Calculations on ordered Rb0.5K0.5Fe2S3 in Amm2 with r2SCAN yield a per-atom electron population of the occupied Rb(4p) states of 6.0, a VBM-referenced center of mass of the occupied Rb 4p partial DOS of -10.55 eV, a per-atom electron population of the occupied K(3p) states of 6.0, a VBM-referenced center of mass of the occupied K 3p partial DOS of -13.68 eV, a per-atom electron population of the occupied Fe(3d) states of 6.4 and a VBM-referenced center of mass of the occupied Fe 3d partial DOS of -3.12 eV.
Calculations on Ti3NbSb in P-1 with r2SCAN yield an average Ti Bader charge of 0.66 e, an average Nb Bader charge of -0.45 e and an average Sb Bader charge of -1.54 e.